1. MoFe<sub>2</sub>Al (space group #139): optB86b-vdW formation energy -0.24 eV per atom
2. Al2GaAs3 (space group I-4m2): DFT (r2SCAN) (remark: doubtful: it includes the strain energy of another functional's geometry) formation energy -0.57 eV per atom
3. B1 SiC: DFT (PBE) formation energy 0.47 eV per atom; vs observed: SiC (3C, F-43m): formation enthalpy = -62.7 kJ/mol (298 K)
4. B<sub>5</sub>NP<sub>2</sub>As<sub>2</sub> (space group #160): r2SCAN+rVV10 (remark: doubtful: it includes the strain energy of another functional's geometry) formation energy -0.15 eV per atom
5. Au<sub>2</sub>AgIn (space group #187): DFT (PBEsol) formation energy -0.03 eV per atom
6. TiFe<sub>3</sub>Ge<sub>8</sub> (space group #21): SevenNet-0 (machine-learned potential) formation energy -0.17 eV per atom
7. Ir<sub>3</sub>AlPb<sub>2</sub>I<sub>2</sub> (space group #44): DFT (LDA) formation energy 0.08 eV per atom
8. Mg<sub>2</sub>Hg<sub>4</sub>S<sub>3</sub>Se<sub>3</sub> (space group #156): DFT (PBEsol) formation energy -0.56 eV per atom
9. Mo<sub>2</sub>Cr<sub>2</sub>CN<sub>3</sub> (space group #156): DFT (PBEsol) (remark: doubtful: it includes the strain energy of another functional's geometry) formation energy -0.53 eV per atom
10. Sn<sub>2</sub>GaTaO<sub>6</sub> (space group #123): DFT (PBE) formation energy -1.83 eV per atom
11. Ga<sub>2</sub>AlN<sub>3</sub> (space group #9): PBEsol+D3(BJ) (remark: doubtful: it includes the strain energy of another functional's geometry) formation energy -0.88 eV per atom
12. Zr<sub>3</sub>Sn<sub>3</sub>N<sub>8</sub> (space group #146): PET-OMAD-S (machine-learned potential) formation energy -0.61 eV per atom
13. Na<sub>4</sub>OsN<sub>2</sub>S (space group #123): DFT (PBEsol) formation energy -0.37 eV per atom
14. In<sub>4</sub>B<sub>2</sub>P<sub>3</sub>Sb<sub>2</sub>As (space group #8): PET-OMAD-S (machine-learned potential) formation energy 0.07 eV per atom
15. LuV<sub>4</sub>Fe<sub>4</sub>Al<sub>4</sub> (space group #139): DFT (PBE) formation energy -0.28 eV per atom
16. ordered InP<sub>0.75</sub>Sb<sub>0.25</sub> (space group #156): DFT (PBE) formation energy -0.16 eV per atom
17. WTa<sub>2</sub> (space group #164): PET-OMat-S (machine-learned potential) formation energy -0.06 eV per atom
18. InAl<sub>5</sub>P<sub>6</sub> (space group #25): DFT (PBEsol) formation energy -0.51 eV per atom
19. HS (space group #186): PET-OMat-S (machine-learned potential) (remark: doubtful: it includes the strain energy of another functional's geometry) formation energy 0.32 eV per atom
20. LiBiO<sub>3</sub> (space group #167): DFT (PBEsol) formation energy -1.25 eV per atom
21. AlBNP (space group #156): revTPSS (remark: doubtful: it includes the strain energy of another functional's geometry) formation energy -0.33 eV per atom
22. YScInN<sub>3</sub> (space group #12), C2/m ordered phase, 57% dissimilar pairs: DFT (r2SCAN) formation energy -1.35 eV per atom
23. NbSiC<sub>2</sub> (space group #186): DFT (r2SCAN) (remark: doubtful: it includes the strain energy of another functional's geometry) formation energy 0.02 eV per atom
24. PbGeO<sub>2</sub> (space group #129): rev-vdW-DF2 formation energy -1.19 eV per atom